indium gallium oxide (amorphous, 2 In per 1 Ga), O atom (bonded to 3 In and 1 Ga; 3.13 Å from the defect) at interstitial H (charge +1; as a hydroxyl; nearest metals In at 2.6 Å, In at 2.6 Å, In at 2.9 Å, In at 3.2 Å and Ga at 3.4 Å) | r2SCAN (remark: such values missed their lab check; a learned potential made the glass) | quadrupole coupling C_Q of ¹⁷O: 2.38 MHz | field-gradient asymmetry η: 0.58